Calculated properties

Within BEEF-vdW, neutral hydrogen in an interstitial position in tetragonal LaCoC [P42/mmc] (24-atom supercell, elemental reference states) (remark: doubtful: it includes the strain energy of another functional's geometry) is found to have a defect formation energy of -0.27 eV.

Within DFT (PBEsol), a neutral zinc monovacancy in hexagonal SrZn3Ga2 [P6/mmm] (36-atom supercell, elemental reference states) is found to have a defect formation energy of 0.58 eV.

A neutral antimony-on-indium antisite (site 1 of 3) in orthorhombic In5GaP4Sb2 [C222] (24-atom supercell, elemental reference states) was studied in mBEEF (remark: doubtful: it includes the strain energy of another functional's geometry), where its defect formation energy equals 1.89 eV.

Within r2SCAN meta-GGA, a neutral aluminum monovacancy in tetragonal TaCu2Al [P4mm] (32-atom supercell, elemental reference states) is found to have a defect formation energy of 2.89 eV.

A neutral niobium monovacancy in orthorhombic Sr2LaNbN4 [Pmn21] (32-atom supercell, elemental reference states) was studied in DFT-LDA (remark: doubtful: it includes the strain energy of another functional's geometry), where its defect formation energy equals 13.65 eV.

A neutral nickel monovacancy (next to 4 Ga and 8 Ni) in tetragonal PtNi5Ga2 [I4/mmm] (32-atom supercell, elemental reference states) was studied in MACE-MPA-0 (machine-learned potential), where its defect formation energy equals 1.14 eV.

A neutral Pt vacancy in Pt2CuAl [I4/mmm] (32-atom cell, from the pure elements) was studied in r²SCAN+SOC (remark: doubtful: it includes the strain energy of another functional's geometry), where its defect formation energy equals 1.90 eV.

A neutral molybdenum monovacancy (next to 2 Co, 10 Mo and 2 Ti) in monoclinic TiMo6Co [C2/m] (24-atom supercell, elemental reference states) was studied in DFT (PBEsol), where its defect formation energy equals 2.80 eV.

Neutral fluorine in an interstitial position in hexagonal RbNiBr3 [P63/mmc] (30-atom supercell, elemental reference states) was studied in WC (remark: not the ground state; doubtful: it includes the strain energy of another functional's geometry), where its defect formation energy equals -1.01 eV.

A neutral rhodium-on-magnesium antisite in tetragonal MgTiRh4Zn2 [P4/mmm] (32-atom supercell, elemental reference states) was studied in HSE06 hybrid DFT (remark: doubtful: it includes the strain energy of another functional's geometry), where its defect formation energy equals 2.08 eV.

Within PET-OMat-S (machine-learned potential), a neutral zirconium-on-aluminum antisite in hexagonal Zr6RhAl2 [P-62m] (27-atom supercell, elemental reference states) is found to have a defect formation energy of 0.87 eV.

A neutral Cu vacancy in Ti2MnRh2CuGa2 [P-4m2] (32-atom cell, from the pure elements) was studied in r2SCAN meta-GGA, where its defect formation energy equals 0.31 eV.

Within HSE06 hybrid DFT, a neutral nitrogen monovacancy (next to 6 Ti) in triclinic Ti5Hf2C2N5 [P-1] (28-atom supercell, elemental reference states) (remark: doubtful: it includes the strain energy of another functional's geometry) is found to have a defect formation energy of 2.89 eV.

A neutral Ni-on-Zn antisite in NiCu6Zn [P4/mmm] (32-atom cell, from the pure elements) was studied in BEEF-vdW (remark: doubtful: it includes the strain energy of another functional's geometry), where its defect formation energy equals 0.04 eV.

A neutral aluminum-on-gallium antisite (site 6 of 7) in monoclinic Ga7AlN6P2 [Cm] (32-atom supercell, elemental reference states) was studied in rev-vdW-DF2 (remark: doubtful: it includes the strain energy of another functional's geometry), where its defect formation energy equals -1.36 eV.

A neutral Cl interstitial in K3YCl6 [R-3] (30-atom cell, from the pure elements) was studied in PET-OMat-S (machine-learned potential) (remark: doubtful: the cell, or its vacuum, may be too small for this result), where its defect formation energy equals 0.09 eV.